DFT results

With harmonic transition-state theory on RPBE//rev-vdW-DF2, we obtain for the surface reaction cyclo[C(CHCH2)CHCHCHCH](ads) → cyclo[C(CHCH)CHCHCHCH](ads) + H(ads) on Ni(111) a log10 of the forward rate constant in s⁻¹ (200 °C) of 6.6, a log10 of the forward rate constant in s⁻¹ (300 °C) of 7.7, a log10 of the forward rate constant in s⁻¹ (400 °C) of 8.5 and a log10 of the backward rate constant in s⁻¹ (300 °C, per site at unit coverages) of 7.8.
With harmonic transition-state theory on r2SCAN+rVV10//rev-vdW-DF2, we obtain for the dissociation of adsorbed CH3NCCH into adsorbed CH2NCCH and H on the Al/Co-terminated CoAl(110) surface (remark: the same calculation in rev-vdW-DF2 missed its lab check on barriers; the slab's lower magnetic state isn't used) a log10 of the forward rate constant in s⁻¹ (200 °C) of 7.2, a log10 of the forward rate constant in s⁻¹ (300 °C) of 8.2, a log10 of the forward rate constant in s⁻¹ (400 °C) of 9.0 and a log10 of the backward rate constant in s⁻¹ (300 °C, per site at unit coverages) of 4.3.
Calculations on the H-transfer step from adsorbed HCOOH to the Ru(10-15) surface, HCOOH* → COOH* + H* with harmonic transition-state theory on optB88-vdW//rev-vdW-DF2 (remark: the same calculation in rev-vdW-DF2 missed its lab check on barriers; the saddle is mainly another motion than the bond's breaking) yield a log10 of the forward rate constant in s⁻¹ (200 °C) of 11.7, a log10 of the forward rate constant in s⁻¹ (300 °C) of 11.9, a log10 of the forward rate constant in s⁻¹ (400 °C) of 12.1, a log10 of the backward rate constant in s⁻¹ (300 °C, per site at unit coverages) of 5.9 and a log10 of the reaction probability per collision from the gas (300 °C) of 0.0.
With harmonic transition-state theory on rev-vdW-DF2, we obtain for Ti(C2H5)Cl3* → TiCl3* + C2H5* on Al-terminated γ-TiAl(110) (remark: this method missed its lab check on barriers) a log10 of the forward rate constant in s⁻¹ (200 °C) of 7.0, a log10 of the forward rate constant in s⁻¹ (300 °C) of 8.2, a log10 of the forward rate constant in s⁻¹ (400 °C) of 9.1 and a log10 of the backward rate constant in s⁻¹ (300 °C, per site at unit coverages) of 10.0.
With harmonic transition-state theory on r2SCAN+rVV10//rev-vdW-DF2, we obtain for the reaction Mo(N(CH3)2)4* → Mo(N(CH3)2)3* + N(CH3)2* on Mo(110) precovered with 9.1 NH per nm² (lateral cell area: 1.75 nm²) (remark: the same calculation in rev-vdW-DF2 missed its lab check on clean surfaces' barriers; the layer rearranges into a higher form than its reference, and a lower one may exist; the barrier may be too high, as the path starts above the reactants' lowest state; may be too fast, as any rise to the separated fragments isn't counted) a log10 of the forward rate constant in s⁻¹ (200 °C) of 5.7, a log10 of the forward rate constant in s⁻¹ (300 °C) of 6.9 and a log10 of the forward rate constant in s⁻¹ (400 °C) of 7.7.
Calculations on the H-transfer step from adsorbed CH3NC to the Rh(111) surface, CH3NC* → CH2NC* + H* with harmonic transition-state theory on rev-vdW-DF2 (remark: this method missed its lab check on barriers) yield a log10 of the forward rate constant in s⁻¹ (200 °C) of 3.3, a log10 of the forward rate constant in s⁻¹ (300 °C) of 4.6, a log10 of the forward rate constant in s⁻¹ (400 °C) of 5.6 and a log10 of the backward rate constant in s⁻¹ (300 °C, per site at unit coverages) of 6.0.
Calculations on C2H4(ads) → CH2CH(ads) + H(ads) on tetragonal MoSi2(110) (Mo/Si termination) with harmonic transition-state theory on rev-vdW-DF2 (remark: this method missed its lab check on barriers) yield a log10 of the forward rate constant in s⁻¹ (200 °C) of 8.3, a log10 of the forward rate constant in s⁻¹ (300 °C) of 9.2, a log10 of the forward rate constant in s⁻¹ (400 °C) of 9.8, a log10 of the backward rate constant in s⁻¹ (300 °C, per site at unit coverages) of 9.3 and a log10 of the reaction probability per collision from the gas (300 °C) of 0.0.
With harmonic transition-state theory on rev-vdW-DF2, we obtain for dissociation of adsorbed PH3 into adsorbed PH2 and an adsorbed H atom on Ni-terminated δ-Ni2Si(100) (axes b < a < c) (remark: this method missed its lab check on barriers) a log10 of the forward rate constant in s⁻¹ (200 °C) of 11.6, a log10 of the forward rate constant in s⁻¹ (300 °C) of 11.6, a log10 of the forward rate constant in s⁻¹ (400 °C) of 11.7, a log10 of the backward rate constant in s⁻¹ (300 °C, per site at unit coverages) of 8.5 and a log10 of the reaction probability per collision from the gas (300 °C) of 0.0.